Simulation summary

At the HSE level, trigonal MgCd2HgSe4 (P3m1) (same cell size and shape as MgCd2HgS4) shows a calculated electronic band gap of 1.5 eV.
At the HSE03 level, cubic HfPdCuIn (F-43m) (+4.5% (110) biaxial strain) shows a calculated electronic band gap of 0.0 eV.